DFT results

| Compound | Symmetry | Case | Theory | Remark | Result |
|---|---|---|---|---|---|
| Au | Fm-3m | suspended (111)-oriented film, 0.71 nm in thickness,, 3 layers of atoms, upper face decorated with ordered hydrogen adatoms at an areal density of 6.8 nm⁻² | PBEsol on rescaled r2SCAN geometries | - | density of states at the Fermi level (per atom of the conductor) 0.349 states/(eV atom) |
| Rh | Fm-3m | randomly placed F atoms on Rh sites, 12.0 per 100 lattice sites | PBEsol | the lattice partly rebuilt itself on relaxing | density of states at the Fermi level 1.2 states/(eV atom) |
| Ta | Im-3m | randomly distributed Sb_Ta substitutional defects, defect-to-lattice-site ratio 12.0:100 | PBEsol | - | density of states at the Fermi level 0.93 states/(eV atom) |
| Os-Al compound OsAl | Pm-3m | suspended (100)-oriented film, 0.75 nm in thickness,, 5-layer slab, Al-terminated on both sides | PBEsol on rescaled r2SCAN geometries | - | density of states at the Fermi level 0.255 states/(eV atom) |